Within DFT-r2SCAN, zirconium at a Σ = 17 (410)[001] symmetrical tilt boundary in an fcc copper bicrystal (Cu substitutional site, 2.7 Å off the boundary plane, 1 solute/0.79 nm²) (remark: this method missed its lab check) is found to have a ΔE_seg (bulk Cu substitutional reference, negative = exothermic segregation) of -0.40 eV.